Simulation summary

Calculations on zinc blende GaN with Ca on 8.33% of the cation sites and Ge on 8.33% of the cation sites (stress-free, one quasi-random Ga40Ca4Ge4N48 cell) with r2SCAN+rVV10 yield a unit-cell volume per cation site of 23.45 Å3.

With r2SCAN+rVV10, we obtain for polar orthorhombic (Pca21) ZrO2 with Ge on 6.25% of the cation sites (biaxially strained (-1%) (111) film, single Zr30Ge2O64 SQS, coherent polarization reversal by exchange of the polar and nonpolar spacer layers) a volume per cation at the transition state of 33.63 Å3 and a calculated band gap E_g (at the transition state) of 4.53 eV.